Calculations on Al5As2Sb3 in R3m with TPSS yield a mean electron effective mass of 0.12 m_e.
Calculations on Ba2Cd2BiAsF2 in P4mm with DFT (PBE) yield a mean electron effective mass of 0.20 m_e.
With r²SCAN+rVV10, we obtain for lead zirconate titanate 50/50 in P4/mmm (at 3 GPa) (remark: doubtful) a mean electron effective mass of 0.79 m_e.
Calculations on paraelectric LiNbO3 in R-3c with DFT-LDA yield a mean electron effective mass of 0.57 m_e.
With r2SCAN meta-GGA, we obtain for Li6AsPO8 in P23 a mean electron effective mass of 0.68 m_e.
Calculations on GaAl5Sb6 in P3m1 with DFT (PBE) yield a mean electron effective mass of 0.06 m_e.
With LAK, we obtain for Sn2ScTaO6 in Fm-3m (at 10 GPa) a mean electron effective mass of 0.28 m_e.
With r2SCAN meta-GGA, we obtain for lanthanum scandium oxide in I4/mcm a mean electron effective mass of 0.81 m_e.
Calculations on Mg5ZnO6 in Cmmm (at 5 GPa) with DFT (PBEsol) yield a mean electron effective mass of 0.33 m_e.
With r2SCAN meta-GGA, we obtain for YGaO3 in R-3 (43% unlike-species pairs, R-3 ordering) a mean electron effective mass of 0.39 m_e.
With DFT (PBE), we obtain for Pb2Ge3C5 in C2 a mean electron effective mass of 0.10 m_e.
Calculations on SnGe2SeTe2 in P3m1 with DFT (PBEsol) yield a mean electron effective mass of 0.18 m_e.
Calculations on CsPbBr2Cl in P4/mmm (+0.8% (100) biaxial strain) with WC yield a mean electron effective mass of 0.20 m_e.
With DFT (PBE), we obtain for HfZrTi2O8 in P2/m a mean electron effective mass of 1.03 m_e.
With DFT (PBEsol), we obtain for BaSrHfZrO6 in Pmmm (+1% uniaxial deformation along [001], cell otherwise fixed) a mean electron effective mass of 0.48 m_e.
Calculations on calcium carbodiimide in R-3m (+3% [0001]/[1-100] shear strain) with DFT-LDA (remark: doubtful) yield a mean electron effective mass of 0.58 m_e.
With DFT (PBEsol), we obtain for CsRbZrF6 in P-3m1 (-0.75% uniaxial strain parallel to [1-100]) (remark: doubtful: the result may have an error that comes from the set-up or the analysis) a mean electron effective mass of 4.27 m_e.
With DFT (PBEsol), we obtain for TaSbO5 in Pmc21 a mean electron effective mass of 0.48 m_e.
Calculations on ordered Zn0.25Cd0.75Te in P-43m with PBE+D3 yield a mean electron effective mass of 0.06 m_e.
With r2SCAN meta-GGA, we obtain for orthorhombic tridymite (silicon(IV) oxide) in C2221 (+3% uniaxial strain parallel to [010]) a mean electron effective mass of 0.56 m_e. In the lab, SiO2 (amorphous) shows an electron mass of 0.5 m_e (film, tunnelling effective mass, thermally grown thin oxide, Fowler-Nordheim tunnelling).
Calculations on MgGeC2N4 in C2/m with DFT (PBE) yield a mean electron effective mass of 0.38 m_e.
Calculations on Pb2LaTaO6 in Pmm2 with r²SCAN+rVV10 yield a mean electron effective mass of 0.42 m_e.
With rev-vdW-DF2, we obtain for ordered MoSe0.5Te1.5 in Imm2 (remark: doubtful) a mean electron effective mass of 0.56 m_e.
Calculations on KCuZrS3 in Cmcm (+1% (100) biaxial strain) with DFT (PBE) (remark: doubtful) yield a mean electron effective mass of 0.75 m_e.
Calculations on NaLuTi2O6 in Amm2 (at 2.5 GPa) with WC (remark: doubtful: the k-points may have missed a band edge, or a crossing of bands) yield a mean electron effective mass of 1.26 m_e.
With r2SCAN meta-GGA, we obtain for CsCl-type CsBr in Pm-3m (at 1 GPa) a mean electron effective mass of 0.43 m_e.
With SCAN, we obtain for diindium trioxide in Pbcn (+1.5% (001) biaxial strain) a mean electron effective mass of 0.16 m_e. Experiment gives unstrained In2O3 (cubic, Ia-3) an electron mass of 0.3 m_e.
Calculations on ZrWO5 in I4mm with DFT (PBEsol) yield a mean electron effective mass of 0.42 m_e.
With DFT-LDA, we obtain for zinc-blende GaN in F-43m (+3% biaxial strain in the (110) plane) a mean electron effective mass of 0.14 m_e. As measured, unstrained GaN (zincblende, F-43m) has an electron mass of 0.15 m_e.
Calculations on Sr4PtO6 in R-3c (+2% uniaxial strain parallel to [1-100]) with DFT (PBEsol) (remark: doubtful) yield a mean electron effective mass of 2.14 m_e.
With DFT-LDA, we obtain for W2Mo2S7Se in Pm ((001) in-plane biaxial strain of -1.5%, no out-of-plane cell relaxation) (remark: doubtful: the k-points may have missed a band edge, or a crossing of bands) a mean electron effective mass of 0.48 m_e.
Calculations on CsRbSnF6 in P3m1 (+2% biaxial strain in the (10-10) plane) with GLLB-SC yield a mean electron effective mass of 0.96 m_e.